## monoclinic ZrO2, Sc substituting for Zr (ScZr), charge +1, spin 1, about C1 symmetry, nucleus: O with 3 Zr at 2.04 to 2.23 Å, 2.65 Å from the atom with the most spin
r²SCAN on HSE06 geometries results
remark: a lower, rearranged state exists; in a test radical the isotropic part was over 25% off the all-electron value
a_iso(¹⁷O): -9.43 MHz
anisotropic ¹⁷O hyperfine coupling constant b (A∥ = a + 2b): -7.30 MHz

## zincblende InP, Mn substituting for In (MnIn), charge -1, spin 5/2, about Td symmetry, nucleus: Mn with 4 P at 2.48 Å, part of the defect and with the most spin
r²SCAN on HSE06 geometries results
remark: not checked against measurements
manganese-55 quadrupolar coupling constant: 0.00 MHz

## reaction Al(N(CH3)2)(acac)* → Al(acac)* + N(CH3)2* on Al/Cu-terminated θ-CuAl2(101), acac: acetylacetonate
rev-vdW-DF2 results
remark: this method missed its lab check
activation barrier relative to the adsorbed reactant: 0.95 eV

## zircon-type ZrSiO4, complex formed by F substituting for O and P substituting for Si (FO–PSi), charge -1, spin 1/2, about C1 symmetry, nucleus: F with 2 Zr at 2.10 to 2.18 Å, 3 O at 2.32 to 2.40 Å and 1 P at 2.40 Å, part of the defect, 2.18 Å from the atom with the most spin
r²SCAN on HSE06 geometries results
remark: this charge is never the stable one; in a test radical the isotropic part was over 25% off the all-electron value
isotropic ¹⁹F hyperfine coupling constant: 31.9 MHz
anisotropic ¹⁹F hyperfine constant b (A∥ = a + 2b): 36.1 MHz

## Ni(CO)4* → Ni(CO)3* + CO* on H-precovered (10.7 nm⁻²) Al/Ni-terminated NiAl(110), lateral cell area: 0.94 nm²
harmonic transition-state theory on optB88-vdW//rev-vdW-DF2 results
remark: the same calculation in rev-vdW-DF2 missed its lab check on clean surfaces' barriers; the saddle has no imaginary mode on a rigid slab; the layer rearranges into a higher form than its reference, and a lower one may exist; any barrier to entering the layer is left out; may be too fast, as any rise to the separated fragments isn't counted
log10 of the probability of reaction per impinging gas molecule at 300 °C, provided the layer does not block it: -2.4

## ZrHfO4 (Pc, No. 7), complex formed by Al substituting for Zr and C substituting for O (AlZr–CO), polar orthorhombic phase, Hf and Zr in alternate (001) planes, charge +3, at a 3-fold site of O, C1 symmetry, local vibrational mode: the 3rd highest of 3
PBEsol at r²SCAN's lattice results
remark: its lab check passed, but had no case like this; may lie within the host's longitudinal optical band
harmonic frequency ω: 784 cm⁻¹

## SiCl2SiCl3(ads) → SiCl3(ads) + SiCl2(ads) on NiSi(010) (Ni–Si termination, axis order b < a < c)
r²SCAN+rVV10//rev-vdW-DF2 results
remark: not checked against measurements
reaction energy relative to isolated adsorbed species, without coadsorbate interactions: -1.06 eV

## amorphous phase of In-Ga-Zn-O with 2:3:1 cation stoichiometry, O atom (bonded to 1 In, 1 Ga and 1 Zn at 1.81 to 2.10 Å), non-defective cell, melt-quench realization 3
r²SCAN results
remark: such values missed their lab check; a learned potential made the glass
¹⁷O C_Q: 6.15 MHz
quadrupole asymmetry parameter η: 0.56

## NH3 adsorbed on Ir(211) precovered with 1.6 hfac per nm², 1.82 nm² cell, hfac: hexafluoroacetylacetonate
rev-vdW-DF2 results
remark: this method missed its lab check on clean surfaces; the clean surface's cell may differ in width
coverage-induced change in adsorption energy from the clean surface (positive if weaker): -0.35 eV

## aqueous cleavage of the Si-Sb bond of SiH2(OH)-SbH2 (a cluster model of antimony-doped silicon) by water (helped by H3PO4), 3 additional explicit water molecules, 1 M etchant, direct pathway without adduct formation
ωB97M-V/SMD//B3LYP-D4 results
remark: this method missed its lab check
overall free-energy barrier ΔG‡ (25 °C, largest climb from the reactants or any earlier minimum): 76.0 kJ/mol
log10 of the Eyring rate constant per bond (s⁻¹) at 25 °C and 1 M etchant: -0.5
log10 of the bimolecular Eyring rate constant per bond (L mol⁻¹ s⁻¹, 25 °C, dilute limit): -0.5

## the gas-phase reaction CF2C(OH)CHC(CF3)OH → CF2CCHC(CF3)O + H2O
transition-state theory on ωB97M-V//PBE0-D3(BJ) with Lindemann falloff results
remark: this method missed its lab check on main-group rates
log10 of the rate constant in s⁻¹ at 300 °C in 100 Pa of N2: -3.5

## cubic CoSi2 (Fm-3m, No. 225), decohesion at a (111) layer of manganese atoms substituting for cobalt, fluorite lattice, Mn sheet at 2.05 per nm² = 1 per 4 2D primitive cells, neutral cell, interplanar spacing at the cut 1.53 Å, Si termination on both cleaved faces
RPBE on rescaled r²SCAN geometries results
remark: not checked against measurements
change in the work of rigid separation from the pure host value, per manganese atom: -0.24 eV
ideal cleavage strength (rigid separation, estimated at the opening where the r2SCAN stress peaks): 24.9 GPa
relative change in peak traction compared with the pure crystal, estimated at the r2SCAN peak opening: -1.2 %